Crystal & Space group & Case & Theory & Workfunction [eV] \\
\hline
CrMo4 (110) surface & I4/m & film thickness 9.7 Å & HSE06 & 3.95 \\